Task: estimate the DD-RSH-CAM result for a substitutional Ag impurity at the Zr site (Ag_{Zr}) in ZrSiO₄ in I4₁/amd (remark: this charge state isn't settled).
Answer: shortest Ag–O separation, defect charge +1 2.00 Å, Δr(Ag) from the lattice site, q = +1 0.41 Å, shortest Ag–O separation, defect charge -1 2.13 Å, Δr(Ag) from the lattice site, q = -1 0.33 Å, shortest Ag–O separation, defect charge -2 2.20 Å and Δr(Ag) from the lattice site, q = -2 0.00 Å